## triclinic C12H11HgI2N3O2 (P-1, no. 2)
r²SCAN+rVV10 results
heat of formation: -0.15 eV/atom